Simulation summary

Task: estimate the r2SCAN result for an O atom (bonded to 1 In, 2 Ga and 1 Zn; 2.74 Å from the defect) at an O vacancy holding two H (charge 0; as two H on metals; the missing O was bonded to 2 In, 1 Ga and 1 Zn; nearest metals Zn at 1.9 Å, Ga at 2.1 Å, In at 2.5 Å, In at 3.1 Å and In at 3.6 Å) in amorphous In-Ga-Zn oxide (In:Ga:Zn = 3:2:1) (remark: not checked against measurements; a learned potential made the glass; with the core hole its sign may differ).
Answer: initial-state ΔBE(O 1s) vs. the O mean in the defect-free film 1.30 eV and initial-state chemical shift of the O 1s XPS binding energy from the same atom's defect-free value 0.18 eV

Task: estimate the RPBE//rev-vdW-DF2 result for dissociation of adsorbed CH<sub>3</sub>CHCHC into adsorbed CH<sub>2</sub>CHCHC and an adsorbed H atom on Al-terminated γ-TiAl(110).
Answer: activation barrier relative to the adsorbed reactant 1.46 eV

Task: estimate the r2SCAN+rVV10//rev-vdW-DF2 result for SiH<sub>3</sub>Cl(ads) → SiH<sub>2</sub>Cl(ads) + H(ads) on the Cu(111) surface (remark: not checked against measurements).
Answer: reaction energy with each species adsorbed separately -0.47 eV

Q: What does r2SCAN+rVV10//rev-vdW-DF2 give for atomic I overlayer on the Co-Si co-terminated (100) face of CoSi (cell cross-section 1.17 nm^2) (remark: not checked against measurements; the slab's lower magnetic state isn't used)?
A: The mean energy of formation per adsorbate from I2(g) at 6.0 per nm² is -1.55 eV, the mean energy of formation per adsorbate from I2(g) at 6.8 per nm² is -1.40 eV and the mean energy of formation per adsorbate from I2(g) at 8.5 per nm² is -1.15 eV.

Q: What does HSE06 ΔSCF on r2SCAN geometries give for a Zn atom (neighbours O at 1.89, 1.94, 2.03 and 2.22 Å; nearest metal Ga at 3.22 Å; 2.47 Å from the defect) at interstitial H (charge +1; as a hydroxyl; nearest metals In at 2.5 Å, Zn at 2.5 Å, Zn at 2.5 Å, Ga at 2.9 Å and In at 3.2 Å) in amorphous phase of In-Ga-Zn-O with 1:1:2 cation stoichiometry (remark: not checked against measurements; a learned potential made the glass; without the cell's charged background, about 0.2 eV higher per unit of positive charge)?
A: The XPS chemical shift ΔE<sub>b</sub> of the Zn 2p level relative to its mean in the defect-free film is 0.63 eV.

Task: estimate the HSE06 on r2SCAN+rVV10 geometries result for Be-doped rocksalt Al<sub>0.67</sub>Sc<sub>0.33</sub>N with 6.25% cation substitution and charge-compensating vacancies on 2.08% of the nitrogen sites (cell and ions relaxed to zero stress, single Al<sub>29</sub>Sc<sub>16</sub>Be<sub>3</sub>N<sub>47</sub> SQS cell) (remark: this method missed its lab check).
Answer: calculated energy gap (counting any defect levels) 2.43 eV

Q: What does r2SCAN ΔSCF give for a vacancy on the Hf sublattice (V<sub>Hf</sub>) in zircon-type hafnium silicate (charge -4, atom: Hf with 8 O at 1.96 to 2.43 Å, 3.5 Å from the defect) (remark: such values missed their lab check, which had only other elements; the frozen core may make Hf's shifts 10 to 20% too large)?
A: The ΔE<sub>B</sub>(Hf 4f) relative to the perfect crystal is -1.50 eV, the initial-state contribution to the Hf 4f core-level shift relative to the perfect crystal is -1.55 eV and the final-state relaxation contribution to the Hf 4f BE shift from the perfect-lattice value is 0.05 eV.

Task: estimate the rev-vdW-DF2 result for CH2OH adsorbed on Si-terminated tetragonal WSi2(112).
Answer: Bader charge on the adsorbate (net) -0.61 e, ΔΦ upon adsorption (1 adsorbate per 1.24 nm²) 0.13 eV and ω<sub>max</sub> of the adsorbate (harmonic) 3514 1/cm

Task: estimate the rev-vdW-DF2//r2SCAN+rVV10 result for the reaction OH(surface) + HCl(g) → Cl(surface) + H2O(g) on hydroxylated wurtzite ZnO(0001) (5.6 bridging OH/nm²) with 0.9 OH/nm² exchanged for Cl (1.08 nm^2 surface supercell) (remark: not checked against measurements; a rebuilt layer, which a real surface needn't reach; the polar slab has an unscreened field).
Answer: mean differential reaction energy over the range from zero to this coverage -1.12 eV

Task: estimate the r2SCAN+rVV10 result for an m-HfO<sub>2</sub> (011) slab in vacuum (P21/c, 8 cation layers) (surface loading of 3 NH<sub>3</sub> for every 37 Å² of each face) (remark: not checked against measurements; sensitive to the arrangement of H).
Answer: average bond length d of NH<sub>2</sub> with 1 cation neighbor on the lower-vacuum-level side 2.18 Å, avg. Bader charge of 1-fold cation-coordinated NH<sub>2</sub> on the slab face with lower E<sub>vac</sub> -0.67 e, average bond length d of NH<sub>3</sub> with 1 cation neighbor on the lower-vacuum-level side 2.39 Å, avg. Bader charge of 1-fold cation-coordinated NH<sub>3</sub> on the slab face with lower E<sub>vac</sub> 0.03 e, mean bond length of oxygen with 3 cation neighbours on the face of lower vacuum level E<sub>vac</sub> 2.10 Å and avg. O Bader charge (bound to 3 cations, lower-E<sub>vac</sub> face) -1.31 e

Q: What does r2SCAN-D4//ωB97X-D3(BJ) give for the gas-phase reaction SiCl(CH3)3 + Si(CH3)(OSiH3)3 → Si(CH3)4 + SiCl(OSiH3)3 (second reactant: a molecular model of a methyl; surface modeled: a low-k organosilicate) (remark: not checked against measurements; another of the model's groups binds in the highest saddle, which may lie too low)?
A: The TS enthalpy at 298 K relative to separated reactants (singlet pathway, step 1 of 2) is 215.4 kJ/mol.

Q: What does a collision-limit estimate on r2SCAN-D4//PBE0-D3(BJ) give for the gas-phase reaction AlH3(NMe3) → AlH2(NMe3) + H (remark: not checked against measurements)?
A: The log10 of the upper limit to the high-pressure-limit rate constant (s⁻¹) at 200 °C is -21.7, the log10 of the upper limit to the high-pressure-limit rate constant (s⁻¹) at 300 °C is -14.9 and the log10 of the upper limit to the high-pressure-limit rate constant (s⁻¹) at 400 °C is -10.2.